According to PBEsol, orthorhombic Al3CuTi2 (space group Cmmm, no. 65) (constrained to the Ti2PtAl3 lattice) has a density of states within about 0.2 eV of the Fermi energy of 0.559 states/eV per atom, a direction-averaged Drude plasma frequency of 3.418 eV and a directionally averaged resistivity–mean free path product of 16.54 10⁻¹⁶ Ω m².
According to PBEsol, rhombohedral Al2Ga3N4P (space group R3m, no. 160) ((10-10) in-plane biaxial strain of -1%) has a density of states within about 0.2 eV of the Fermi energy of 0.067 states/eV per atom, an E(ε) − E(0) of 2.592 meV/atom and an average in-plane stress (tensile positive) of -3.344 GPa.
According to HISS, cubic NNi6Zn2 (space group Fm-3m, no. 225) has a density of states within about 0.2 eV of the Fermi energy of 0.443 states/eV per atom.
According to HSE12s+SOC, rhombohedral BaNiPt2 (space group R-3m, no. 166) (constrained to the BaIr2Ni lattice) has a density of states within about 0.2 eV of the Fermi energy of 0.472 states/eV per atom and a Fermi velocity averaged over the Fermi surface of 4.411 10⁵ m/s.
According to HSE06, tetragonal Ag2CuMo2 (space group I4mm, no. 107) (+2.4% axial strain in the [001] direction) has a density of states within about 0.2 eV of the Fermi energy of 0.583 states/eV per atom, an E(ε) − E(0) of 2.888 meV/atom and an applied uniaxial stress (σ > 0 for tension) of 0.782 GPa.
At the rSCAN level, cubic GaIr2Sc (space group Fm-3m, no. 225) ((110) in-plane biaxial strain of -1%) shows a density of states within about 0.2 eV of the Fermi energy of 0.095 states/eV per atom.
At the PBEsol level, rhombohedral Al4Cu (space group R-3m, no. 166) shows a density of states within about 0.2 eV of the Fermi energy of 0.383 states/eV per atom, a direction-averaged Drude plasma frequency of 8.746 eV, an intraband plasma frequency ωp (E ∥ ab) of 8.951 eV, an intraband plasma frequency ωp (E ∥ c) of 8.323 eV, a directionally averaged resistivity–mean free path product of 7.486 10⁻¹⁶ Ω m² and an ab-plane ρ × λ of 7.192 10⁻¹⁶ Ω m².
According to WC, L12 Pd3V ((111) in-plane biaxial strain of +0.8%) (remark: not the ground state) has a density of states within about 0.2 eV of the Fermi energy of 1.210 states/eV per atom, a Fermi velocity averaged over the Fermi surface of 2.162 10⁵ m/s, a spin polarization near the Fermi level of 88.32 % and a maximum local spin moment of 1.357 μB.